Compound; Space group; Method; Computed E_g [eV]; experiment
LuScF6; Fm-3m; PBE0; 10.23; -
InWO3F3; R3; HSE06 hybrid DFT; 5.56; -
AgCmO2; R-3m; r2SCAN meta-GGA; 1.94; -
NaCl-type lithium bromide; -; r2SCAN0; 7.47; band gap 7.6 eV (rock salt, mostly low-temperature values)
Sb3O4Cl; P2/c; HSE06 hybrid DFT; 3.81; -
AgAuS; C2/m; r2SCAN+rVV10; 1.17; -
Fe2Tl7F11; Imm2; r2SCAN+U; 1.39; -
VNaSb; Pmma; r2SCAN meta-GGA; 0.00; -